Al20LaTi2 (space group Fd-3m) by DFT-r2SCAN -> shear modulus 68.2 GPa, Young's modulus 164 GPa, Poisson ratio 0.20, ρ 3.27 g/cm3, bulk modulus of elasticity 92.6 GPa, universal anisotropic index 0.07
AlCu4GaLa2 (space group P-3m1) by DFT-r2SCAN -> shear modulus 18.7 GPa, Young's modulus 52.1 GPa, Poisson ratio 0.39, ρ 6.63 g/cm3, bulk modulus of elasticity 77.5 GPa, universal anisotropic index 9.1